{"compound": "VSnS4", "space_group": "P3m1", "method": "PBE+D3(BJ)", "E_f [eV/atom]": -0.67}
{"compound": "1T-GeS2", "space_group": "P-3m1", "method": "LDA", "E_f [eV/atom]": -0.37, "measured": "GeS2 (phase not stated): formation enthalpy = -0.4332 eV/atom (298 K)"}
{"compound": "AlB5N5P", "space_group": "P3m1", "method": "rVV10", "E_f [eV/atom]": -0.52}
{"compound": "Au3Ca2O8Sb3", "space_group": "R32", "method": "r2SCAN", "remark": "doubtful: it includes the strain energy of another functional's geometry", "E_f [eV/atom]": -1.13}